First-principles data

Crystal; Symmetry; Case; Functional; DOS within ~0.4 eV of EF [states/eV per atom]
RhPt2Bi4; C2/m; neutral Rh(Bi) defect (5-fold site), 28-site supercell; DFT (r2SCAN); 0.571
Sc4Rh2AuCu; R-3m; Ni substituting for Cu, 1 in 4; EV93; 0.644